First-principles data

formula & symmetry & method & bulk modulus [GPa] & lab value \\
\hline
ScZrN & P-6m2 & HSE06 & 129 & - \\
tetragonal NbSi2C3 & I-4m2, no. 119 & PBEsol & 206 & - \\
hexagonal LaScNi4In2 & P-6m2, no. 187 & HSE06 & 92 & - \\
BeAg2Br4 & I-42m & GFN1-xTB (tight binding) & 18 & - \\
tetragonal Sr2SeF2 & I4/mmm, no. 139 & LDA & 62 & - \\
orthorhombic Nb3MoCN2 & Immm, no. 71 & MACE-MPA-0 (machine-learned potential) & 280 & - \\
beta-SiC & - & AFQMC & 226 & bulk modulus = 224 GPa (β (cubic)) \\
CaAg2Se2 & P-3m1 & PBEsol & 61 & - \\
Hf2CuSn & P4/mmm & HSE06 & 116 & - \\
tetragonal Ba3Lu2O6 & I4/mmm, no. 139 & PET-MAD-S 1.6 (machine-learned potential) & 90 & - \\
tetragonal KMgAgTe2 & I-4m2, no. 119 & PBEsol & 24 & - \\
SnSi3 & P-6m2 & PET-OMAD-S (machine-learned potential) & 70 & - \\
Ta2Ru3Al & Cmmm & PBEsol & 259 & - \\
tetragonal K3RbMg4Bi4 & I4mm, no. 107 & PBEsol0 & 23 & - \\
trigonal LiPd2Au9 & P-3m1, no. 164 & HSE06 & 136 & - \\
cubic MgZrCuAg & F-43m, no. 216 & PET-OMAD-S (machine-learned potential) & 99 & - \\
Ca2Al3InO8 & Pm & PBEsol & 146 & - \\
tetragonal Sr2Ca2Sb2S & I4/mmm, no. 139 & PBEsol & 41 & - \\
orthorhombic Mo2RhPt & Pmmm, no. 47 & PET-OMat-S (machine-learned potential) & 259 & - \\
monoclinic Ag6Ga & C2/m, no. 12 & MACE-MPA-0 (machine-learned potential) & 77 & - \\
K3AlGa2O6 & C2/m & MACE-MPA-0 (machine-learned potential) & 109 & - \\
ScInAl2O6 & P-3m1 & SevenNet-l3i5 (machine-learned potential) & 186 & - \\
monoclinic ordered Si0.25Ge0.75O2 & C2, no. 5 & PBEsol & 17 & - \\
orthorhombic InGa3Al2As6 & Pmm2, no. 25 & PBEsol & 68 & - \\